DFT results

| compound | symmetry | functional | remark | result |
|---|---|---|---|---|
| trigonal Pb3BiNiNb3O13 | P31, no. 144 | r²SCAN | - | maximum local moment m_max 1.64 Bohr magnetons; μ_0M_s 0.00 T; energy of the lowest non-ferromagnetic order relative to the ferromagnetic state -2 meV per magnetic atom |
| orthorhombic IrV3O8 | Pmmm, no. 47 | r²SCAN+U | the magnetic order is undecided | maximum local moment m_max 0.92 Bohr magnetons; μ_0M_s 0.31 T; Fermi-level spin polarization magnitude 7 %; energy of the lowest non-ferromagnetic order relative to the ferromagnetic state 4 meV per magnetic atom |
| FeCo7 | Fm-3m | r²SCAN | - | maximum local moment m_max 2.93 Bohr magnetons; μ_0M_s 2.07 T; Fermi-level spin polarization magnitude 59 %; energy of the lowest non-ferromagnetic order relative to the ferromagnetic state 184 meV per magnetic atom |
| orthorhombic CoZn | C2221, no. 20 | r²SCAN | - | maximum local moment m_max 1.88 Bohr magnetons; μ_0M_s 0.80 T; Fermi-level spin polarization magnitude 23 %; energy of the lowest non-ferromagnetic order relative to the ferromagnetic state 75 meV per magnetic atom |